Calculations on [Y(NH3)(H2O)7]3+ in water (singlet, square-antiprismatic coordination) with B3LYP-D4/C-PCM with 12 explicit outer waters yield a mean bond length from Y to ammonia of 2.485 Å, a mean bond length from Y to water of 2.426 Å, a number of hydrogen bonds donated to the outer waters of 13 and a number of hydrogen bonds accepted from the outer waters of 4.